Task: estimate the r2SCAN+U result for AgCoPuCl₆ (space group P-31c).
Answer: total magnetic moment per atom 0.00 μ_B/atom

Q: What does r2SCAN meta-GGA give for Tl2Rh2NpS6 (space group C2/m)?
A: The total magnetic moment per atom is 0.00 μ_B/atom.

Q: What does r2SCAN meta-GGA give for Sc₃Fe₈Zn (space group R3m)?
A: The total magnetic moment per atom is 1.34 μ_B/atom.

Task: estimate the r2SCAN+rVV10 result for Rb2CaUTe4 (space group P2/m).
Answer: total magnetic moment per atom 0.00 μ_B/atom